Simulation summary

Within DFT (LDA), GeBiSbTe4 (I-4m2) is found to have a volume per atom of 31.2 Å^3/atom.
Cr4OS3Br4 (Pmm2) was studied in rev-vdW-DF2, where its volume per atom equals 21.1 Å^3/atom.
SbNbCl8 (C2/m) (at 0.5 GPa) was studied in vdW-DF-cx, where its volume per atom equals 26.1 Å^3/atom.
Within rigid-ion Morse (force field), GeSi3O8 (C2) is found to have a volume per atom of 14.5 Å^3/atom.